DFT results

F bound to the C vacancy in W₂C (space group P3̄1m) (lowest-energy C site) was studied in r2SCAN meta-GGA (remark: not checked against measurements; includes the vacancy's move to another kind of site), where its log₁₀(N_vac/N_host) for a trapped F fraction of 0.5 at T = 100 °C equals -1.6, its log₁₀(N_vac/N_host) for a trapped F fraction of 0.5 at T = 400 °C equals -1.0 and its log₁₀(N_vac/N_host) for a trapped F fraction of 0.5 at T = 800 °C equals -0.7.